According to revPBE+D3(BJ), a free-standing 2D crystal of ordered InTe0.25Se0.5S0.25 (remark: doubtful) has a VBM depth below vacuum of 5.58 eV.

At the HSEsol level, a free-standing 2D crystal of CdCl2 shows a VBM depth below vacuum of 9.05 eV.

At the LAK level, the zinc-blende TiC (110) surface (F-43m) (slab thickness = 8.3 Å) shows a VBM depth below vacuum of 3.65 eV.

At the DFT-PBE level, the ordered Ga0.5Al0.5N (100) surface (Pmn21) (slab thickness = 7.9 Å) shows a VBM depth below vacuum of 5.71 eV.

At the DFT-PBE level, the (010) surface of LiAg3Br4 (C2/m) (10.2 Å film) shows a VBM depth below vacuum of 5.50 eV.

According to PBE+D4, the (001) surface plane of carobbiite (KF) (slab thickness = 8.1 Å) has a VBM depth below vacuum of 5.93 eV. In experiments on KF (Fm-3m), the ionisation energy is 10.44 eV (photoelectric threshold).

According to RPBE, a free-standing 2D crystal of BN has a VBM depth below vacuum of 5.72 eV.

At the PBE+D3 level, a sheet of InGaS2 (R3m) (1 layer) (remark: doubtful) shows a VBM depth below vacuum of 6.25 eV.